Computed values

DFT (LDA) predicts that AlBN<sub>2</sub> in No. 115 (ε<sub>biax</sub> = -3.6% in the (001) plane, all other strains zero) (remark: doubtful) has a hole conductivity effective mass (directional harmonic mean) of 0.846 m_e.
rev-vdW-DF2 predicts that MoWTe<sub>4</sub> in No. 8 has a calculated E<sub>gap</sub> of 0.81 eV.
DFT (PBE) gives a 2D slab of BiSbSe<sub>2</sub>Te (biaxial in-plane strain ε = +2%) an average nearest-neighbor distance of 2.941 Å, a thickness between the outermost atoms of 7.093 Å, a shortest center-to-vertex distance in the Bi coordination polyhedron of 2.901 Å and a maximum first-shell Bi–neighbour separation r<sub>max</sub> of 3.274 Å.
DFT (r2SCAN) predicts that Ag3Cu2NiSn2 in Pmm2 (-1.5% biaxial strain in the (001) plane) has a D(E) averaged from about 0.2 eV below to about 0.2 eV above E<sub>F</sub> of 0.329 states/eV per atom, a ΔE vs. the undeformed cell of 3.112 meV/atom and a mean in-plane normal stress in the tension-positive convention of -1.863 GPa.
DFT (r2SCAN) predicts that TiZrN<sub>2</sub> in No. 187 has an a-axis lattice constant of 3.069 Å, a cell length c of 5.305 Å, a calculated density of 6.412 g cm⁻³, an average nearest-neighbor distance of 2.194 Å and a minimum Ti–neighbor distance d<sub>min</sub> of 2.175 Å.
DFT (PBEsol) predicts that Ti<sub>2</sub>ZrPb<sub>3</sub>O<sub>9</sub> in No. 99 (under biaxial strain of +1% in the (001) plane) has a ΔE vs. the undeformed cell of 1.430 meV/atom and a mean in-plane normal stress in the tension-positive convention of 1.836 GPa.
DFT (LDA) predicts that HfMo2N3 in Immm (remark: doubtful: it includes the strain energy of another functional's geometry) has a formation energy per atom of -1.09 eV per atom.
DFT (LDA) predicts that antiperovskite PbCa<sub>3</sub>O in No. 221 (remark: without LO-TO splitting) has a top zone-centre optical mode of 315 cm⁻¹.
hybrid DFT (HSE06) gives a 2D slab of VSe<sub>2</sub> a magnetic moment of 0.33 μB per atom.
PBE+D3(BJ) gives MoWO<sub>4</sub> in No. 187 (-1% [1-100] uniaxial strain) an a-axis lattice constant of 2.798 Å, a cell length c of 10.01 Å, a calculated density of 8.354 g cm⁻³, an average nearest-neighbor distance of 2.029 Å, a shortest center-to-vertex distance in the O coordination polyhedron of 2.024 Å and a maximum first-shell O–neighbour separation r<sub>max</sub> of 2.044 Å.
DFT (LDA) predicts that a 2D slab of GeSc<sub>2</sub>Se<sub>2</sub>Te<sub>2</sub> (biaxial in-plane strain ε = -1%) has a D(E) averaged from about 0.2 eV below to about 0.2 eV above E<sub>F</sub> of 0.296 states/eV per atom.
MACE-MPA-0 (machine-learned potential) predicts that InAl2As3 in Cm has an incompressibility of 68 GPa.
DFT (PBEsol) gives Ta<sub>2</sub>ScAlO<sub>8</sub> in No. 3 (+1% [001] uniaxial strain) an a-axis lattice constant of 4.635 Å, a lattice parameter b of 5.578 Å, a cell length c of 5.048 Å, a calculated density of 7.149 g cm⁻³, an average nearest-neighbor distance of 1.932 Å and a shortest center-to-vertex distance in the Sc coordination polyhedron of 2.042 Å.
DFT (PBE) predicts that VHfS<sub>4</sub> in No. 7 has a D(E) averaged from about 0.4 eV below to about 0.4 eV above E<sub>F</sub> of 0.292 states/eV per atom, a spin polarisation near the Fermi level of 85.57 % and a largest single-site spin moment (m<sub>max</sub>) of 1.174 Bohr magnetons.
Stillinger-Weber (force field) predicts that Zn<sub>3</sub>CdS<sub>3</sub>Se in No. 156 has an incompressibility of 79 GPa.
DFT (PBE) predicts that Ca<sub>2</sub>NF in No. 164 has a formation energy per atom of -1.94 eV per atom.
revPBE predicts that AuHf<sub>2</sub> in No. 139 (under biaxial strain of +3% in the (001) plane) (remark: without LO-TO splitting) has a top zone-centre optical mode of 162 cm⁻¹.
DFT (PBE) predicts that TiHfB<sub>2</sub> in No. 11 has a cell volume per atom of 11.9 Å³/atom.
SevenNet-0 (machine-learned potential) predicts that CdTe (under biaxial strain of -3% in the (001) plane) has a ΔE vs. the undeformed cell of 6.304 meV/atom and a mean in-plane normal stress in the tension-positive convention of -0.902 GPa.
As measured, GdB6 (Pm-3m) has a bulk modulus of 190 GPa (single crystal, 298 K, X-ray compression). DFT (PBE) gives GdB<sub>6</sub> in No. 221 an incompressibility of 168 GPa.
SCAN gives AgCd2GaS4 in Pmn21 (remark: doubtful: the cell isn't fully relaxed) a hole conductivity effective mass (directional harmonic mean) of 0.492 m_e.
optB86b-vdW gives Nb<sub>2</sub>Ta<sub>2</sub>AsP<sub>3</sub> in No. 5 (-3% [010] uniaxial strain) a cell volume per atom of 16.0 Å³/atom.
hybrid DFT (HSE06) gives MnMgO<sub>2</sub> in No. 156 a largest single-site spin moment (m<sub>max</sub>) of 4.524 Bohr magnetons.
MS2 predicts that CoRh in No. 187 has a D(E) averaged from about 0.2 eV below to about 0.2 eV above E<sub>F</sub> of 0.914 states/eV per atom, an average Fermi velocity of 4.102 10⁵ m/s, a spin polarisation near the Fermi level of -41.78 % and a largest single-site spin moment (m<sub>max</sub>) of 2.107 Bohr magnetons.